Computed values

TiBr4* decomposition to TiBr3* + Br* on the Si termination of C49-TiSi2(021) in the a < c < b cell setting; harmonic transition-state theory on rev-vdW-DF2 (remark: this method missed its lab check on barriers; an adsorbed state has a lower form, perhaps behind a barrier; DFT didn't follow the whole path); log10 of the forward rate constant in s⁻¹ (200 °C) 11.7; log10 of the forward rate constant in s⁻¹ (300 °C) 11.8; log10 of the forward rate constant in s⁻¹ (400 °C) 11.9
CH3CCHC(CH2)O* → CH2CCHC(CH2)O* + H* on Al/Cu-terminated η2-CuAl(001) (axes b < c < a); harmonic transition-state theory on r2SCAN+rVV10//rev-vdW-DF2 (remark: the same calculation in rev-vdW-DF2 missed its lab check on barriers); log10 of the forward rate constant in s⁻¹ (200 °C) -1.0; log10 of the forward rate constant in s⁻¹ (300 °C) 1.3; log10 of the forward rate constant in s⁻¹ (400 °C) 2.9; log10 of the backward rate constant in s⁻¹ (300 °C, per site at unit coverages) 4.5